Crystal; Space group; Theory; Remark; Energy of mixing from InSb and InAs in the F-43m structure [meV/atom]
ordered InSb0.5As0.5; P-4m2, tetragonal; HSEsol; doubtful: it includes the strain energy of another functional's geometry; 19.77
ordered InSb0.25As0.75; P-43m, cubic; PBE; -; 16.97